Computed values

When NH3 adsorbed on Al-terminated D023-ZrAl3(110) is calculated with rev-vdW-DF2, the zero-point energy change on adsorption is 0.1 eV, the net Bader charge on the adsorbate is -0.05 e, the work function change on adsorption (one adsorbate per 1.47 nm²) is -0.60 eV and the highest harmonic wavenumber of the adsorbate is 3415 cm-1.
We ran HSE on Ti_Hf in HfSiO4 [I41/amd] (spin state with total moment 1 μB for defect charge +1 and 0 μB for defect charge 0) (remark: from an extrapolated curve; such barriers missed their lab check, and real ones can be far lower) and found that its classical capture barrier from the configuration-coordinate curves (hole capture at charge 0) is 0.27 eV and its Marcus capture barrier (hole capture at charge 0) is 0.28 eV.
We ran GGA-PBEsol on the band of the O-H stretch of hydrogen-bonded OH bonded to Si (the higher in wavenumber of 2 such; one mode per cell) at the reacting site after the step O-H* + SiMe3(NEt2) → O-SiMe2(NEt2)* + CH4 on hydroxylated (101) face of α-cristobalite SiO2 with 4.9 OH nm⁻² present as single silanols (in-plane cell area of 1.6 nm²) (remark: not checked against measurements; the product may have lower forms; rough, from few k-points) and found that its infrared intensity (per cell, summed over both in-plane directions) is 1000 km/mol.
We ran rev-vdW-DF2 on a bilayer of GaSe-type GaInS2 (S-In-Ga-S from the bottom) on ZrS2 sliding from AbC AbbA to AbC BccB stacking (sites lettered from the bottom, anions in capitals, strained to a common lattice) (remark: not checked against measurements; this method probably binds layers somewhat too strongly) and found that its interlayer binding energy (in AbC AbbA stacking) is 17.64 meV/Å², its sliding barrier (out of AbC AbbA stacking) is 21.34 meV per unit cell, its sliding barrier per area (out of AbC AbbA stacking) is 1.804 meV/Å² and its sliding barrier (out of AbC BccB stacking) is 7.13 meV per unit cell.